First-principles data

| Crystal | Case | Functional | Remark | Change in the interfacial barrier E$_{C}$ − E$_{F}$ on ferroelectric switching (P away from minus toward the electrode) [eV] | Effective charge-screening length l$_{eff}$ [Å] |
|---|---|---|---|---|---|
| MFM capacitor at V = 0 (film: Pca21 Hf$_{0.5}$Zr$_{0.5}$O$_{2}$ (001), both electrodes: Mo (110)) | 8 cation planes thick, ordered alloy, bcc Mo strained to fit the film, abrupt single-domain model, polarization counted from cubic fluorite, with 1/2 N added for each outermost cation at its top interface, at the top electrode | r²SCAN+rVV10 | this method missed its lab check; includes any change in the interface's bonding | -0.27 | -0.021 |